Computed values

| compound | symmetry | functional | remark | E_f [eV atom⁻¹] |
|---|---|---|---|---|
| Y2Sc2AlN5 | R3m, no. 160 | MACE-MPA-0 (machine-learned potential) | - | -1.61 |
| Hf2SnSiO8 | Pm, no. 6 | PW91 | doubtful: it includes the strain energy of another functional's geometry | -2.72 |
| Ti2C | Fd-3m | PET-OMAD-S (machine-learned potential) | - | -0.72 |
| PbSiGe2 | R3m, no. 160 | LAK | doubtful: it includes the strain energy of another functional's geometry | 0.27 |
| ZrSi3O8 | P3m1, no. 156 | SevenNet-l3i5 (machine-learned potential) | - | -2.82 |
| NiAgCu2 | P4/mmm | PBE | - | 0.13 |
| IrPt2 | Immm, no. 71 | PET-OMat-S (machine-learned potential) | - | 0.08 |
| cubic double perovskite Ba2YTaO6 | - | MACE-MPA-0 (machine-learned potential) | - | -3.31 |